DFT results

Calculations on RuHfC in P-62m, hexagonal with r²SCAN yield a colour CIELAB (L*) of 76, a colour CIELAB (a*) of -2, a colour CIELAB (b*) of -1 and a colour CIELAB (C*) of 2.

With r²SCAN, we obtain for Zn5Cu3La2 in P-4m2, tetragonal a colour CIELAB (L*) of 84, a colour CIELAB (a*) of 2, a colour CIELAB (b*) of 5 and a colour CIELAB (C*) of 6.

With r²SCAN, we obtain for AlNb in Cmmm, orthorhombic a colour CIELAB (L*) of 77, a colour CIELAB (a*) of 2, a colour CIELAB (b*) of 6 and a colour CIELAB (C*) of 7.

Calculations on PtPd3Si2 in Pmc21, orthorhombic with r²SCAN yield a colour CIELAB (L*) of 79, a colour CIELAB (a*) of -3, a colour CIELAB (b*) of 5 and a colour CIELAB (C*) of 5.

With r²SCAN, we obtain for Pt2Ca3 in R-3, rhombohedral a colour CIELAB (L*) of 73, a colour CIELAB (a*) of 4, a colour CIELAB (b*) of 5 and a colour CIELAB (C*) of 6.

Calculations on BiGaY2 in Cmcm, orthorhombic with r2SCAN+rVV10 yield a colour CIELAB (L*) of 72, a colour CIELAB (a*) of -1, a colour CIELAB (b*) of 4 and a colour CIELAB (C*) of 4.

With r²SCAN, we obtain for Nb2VW2Mo4 in C2/m a colour CIELAB (L*) of 81, a colour CIELAB (a*) of 1, a colour CIELAB (b*) of 0.00 and a colour CIELAB (C*) of 1.

With r²SCAN, we obtain for TiCoRuZn in F-43m a colour CIELAB (L*) of 78, a colour CIELAB (a*) of -1, a colour CIELAB (b*) of -1 and a colour CIELAB (C*) of 2.

With r²SCAN, we obtain for Ti8O2N3 in C2/m, monoclinic a colour CIELAB (L*) of 82, a colour CIELAB (a*) of -1, a colour CIELAB (b*) of 1 and a colour CIELAB (C*) of 1.

With r²SCAN, we obtain for primitive tetragonal Rh4DyB4 a colour CIELAB (L*) of 77, a colour CIELAB (a*) of 3, a colour CIELAB (b*) of -2 and a colour CIELAB (C*) of 3.

Calculations on Ca4Au5Zn2 in P2/m with r²SCAN yield a colour CIELAB (L*) of 80, a colour CIELAB (a*) of 1, a colour CIELAB (b*) of 0.00 and a colour CIELAB (C*) of 2.

Calculations on Zn2Cu4Ca3 in C2/m, monoclinic with r²SCAN yield a colour CIELAB (L*) of 88, a colour CIELAB (a*) of -5, a colour CIELAB (b*) of 7 and a colour CIELAB (C*) of 9.